Calculated properties

InGaZnO4 in the amorphous state, Ga atom (neighbours O at 1.83, 1.85 and 1.90 Å; H at 1.58 Å; nearest metal Ga at 3.09 Å; 1.58 Å from the defect) at an O vacancy holding one H (charge +1; as H on metal; the missing O was bonded to 1 In and 3 Ga; nearest metals Ga at 2.0 Å, Ga at 2.3 Å, Ga at 2.4 Å, In at 2.5 Å and Ga at 3.7 Å) by r2SCAN (remark: such values missed their lab check; a learned potential made the glass; the sign means little, as η is near 1) -> ⁷¹Ga quadrupole coupling constant (C_Q) -14.7 MHz, η_Q 0.95